DFT results

reaction Ru(acac)(CO)* → Ru(acac)* + CO* on Ru/Si-terminated CsCl-type RuSi(110), acac: acetylacetonate by RPBE//rev-vdW-DF2 -> E_a from the adsorbed reactant 0.42 eV
the reaction Si(CH3)3(N(C(CH3)(NCH3))(CH3))* → Si(CH3)2(N(C(CH3)(NCH3))(CH3))* + CH3* on Ir(111) by r2SCAN+rVV10//rev-vdW-DF2 (remark: the same calculation in rev-vdW-DF2 missed its lab check) -> E_a from the adsorbed reactant 0.62 eV, transition-state level on the energy profile, with the gas-phase reactant as zero -1.83 eV
CH₃CC(a) → CH₂CC(a) + H(a) on the Mo(111) facet by rev-vdW-DF2 (remark: this method missed its lab check) -> E_a from the adsorbed reactant 0.41 eV
dissociation of adsorbed CHNC(CH₃)NC into adsorbed CNC(CH₃)NC and H on the Co/Si-terminated CoSi(100) surface by r2SCAN+rVV10//rev-vdW-DF2 (remark: the same calculation in rev-vdW-DF2 missed its lab check; the slab's lower magnetic state isn't used) -> E_a from the adsorbed reactant 0.78 eV
CoH(PF₃)₂* → CoH(PF₃)* + PF₃* on Co(0001) by RPBE//rev-vdW-DF2 (remark: an earlier saddle may be higher; the saddle is mainly another motion than the bond's breaking) -> E_a from the adsorbed reactant 0.59 eV
CH₃O* → HCHO* + H* on the Si-terminated NiSi₂(111) surface by RPBE//rev-vdW-DF2 (remark: the barrier may be too low, as DFT didn't follow the whole path) -> E_a from the adsorbed reactant 1.85 eV
AlH(CH₃)₂I* → AlH(CH₃)I* + CH₃* on Al-terminated Al₃Ta(110) by optB88-vdW//rev-vdW-DF2 (remark: the same calculation in rev-vdW-DF2 missed its lab check) -> E_a from the adsorbed reactant 0.84 eV
MoO₂(HBr)(NH₂)* dissociation to MoO₂(NH₂)* + HBr* on β-Mo₂N(001) (Mo/N termination) by optB88-vdW//rev-vdW-DF2 (remark: the same calculation in rev-vdW-DF2 missed its lab check; only an estimate, as no saddle converged; further bonds break past the saddle) -> E_a from the adsorbed reactant 0.17 eV
SiCl₂CH₃* → CH₃* + SiCl₂* on Si-terminated CoSi₂(111) by rev-vdW-DF2 (remark: this method missed its lab check) -> E_a from the adsorbed reactant 0.87 eV
NH₂* → NH* + H* on N-precovered, Si-terminated tetragonal MoSi₂(112) (9.7 N/nm²), lateral cell area: 1.24 nm² by rev-vdW-DF2 (remark: this method missed its lab check on clean surfaces' barriers; the surface itself rearranges; the layer has a lower arrangement that the search missed; the barrier may be too high, as the path starts above the reactants' lowest state; may include a further rebuilding of the surface; the barrier may be too low, as DFT didn't follow the whole path) -> E_a from the adsorbed reactant 1.97 eV
CHNHCHC(a) → CCHNHC(a) + H(a) on the Ni(111) facet by RPBE//rev-vdW-DF2 -> E_a from the adsorbed reactant 0.48 eV
transfer of CH₃NCH₂ from adsorbed Hf(CH₃NCH₂) to the Hf/N-terminated HfN(100) surface, leaving Hf* by RPBE//rev-vdW-DF2 (remark: the program warned about an electronic state) -> E_a from the adsorbed reactant 1.55 eV